Calculated properties

| crystal | space group | case | theory | result |
|---|---|---|---|---|
| BeSnAs2 (11-20) | #160 | film thickness 4.0 Å | HSE06 hybrid DFT | IP 5.62 eV |
| Li5Sn2 | #166 | - | r2SCAN meta-GGA | DOS near E_F (about ±0.2 eV) 0.157 states/eV per atom |
| Al6As2PSb3 (010) | #8 | film thickness 6.2 Å | CHGNet 0.3.0 (machine-learned potential) | E_surf 0.37 J m-2 |
| AuGaAl | #99 | - | DFT (PBEsol) | DOS near E_F (about ±0.2 eV) 0.276 states/eV per atom; average v_F 9.196 10⁵ m/s; Hill-averaged shear modulus G_H 27.57 GPa; aggregate Young's modulus Y (VRH) 75.42 GPa; C11 108.4 GPa; C12 78.68 GPa |
| Hf4Se3STe4 | - | ultrathin sheet | rSCAN | IP 4.91 eV |
| hexagonal-diamond germanium (11-20) | - | 10.0 Å slab, dangling bonds saturated with H | DFT (PBEsol) | EA 3.45 eV |
| Ga3AlN3As | P3m1 | neutral Ga vacancy (next to 3 N), 32-atom cell | DFT (PBEsol) | avg. 1NN radial relaxation around the defect (+ outward, − inward) -0.064 angstrom; largest atomic shift in the host crystal 2.154 angstrom |
| germanium carbide (11-20) | #166 | film thickness 9.8 Å | DFT (PBE) | E_vac − E_F 4.50 eV |
| Ta7NbC2N2 | #6 | - | DFT (PBEsol) | E_form -0.82 eV per atom |
| Pt2GeSi | - | film, in (001) orientation,, thickness: approx. 11 Å, indexing: ordered cell | DFT (PBEsol) | DOS near E_F (about ±0.2 eV) 0.381 states/eV per atom |
| IrPt | - | (010) film, about 8 Å thick, with Ni for the outermost Ir | r2SCAN meta-GGA | DOS near E_F (about ±0.2 eV) 1.233 states/eV per atom; spin polarisation of the electronic states near the Fermi level -7.76 %; largest atomic spin magnetic moment 0.816 Bohr magnetons |
| Mn5Si3-type Y5Si3 | - | - | rSCAN | DOS near E_F (about ±0.4 eV) 0.571 states/eV per atom |